We ran DFT (r2SCAN) on Fe1 I1 O6 Sr1(11-20) surface [P312] (7.8-Å-thick slab) (remark: not the ground state) and found that its calculated band gap is 0.63 eV.
When Ba2CuN2 [I4/mmm] is calculated with DFT (LDA), the calculated band gap is 0.00 eV.
We ran DD-RSH-CAM on Nb1 O8 Sc2 Ta1 [I-4] and found that its calculated band gap is 5.87 eV.
When Li2 N2 Ti1(11-20) surface [P-3m1] (4.6-Å-thick slab) is calculated with HSE12s, the calculated band gap is 2.18 eV.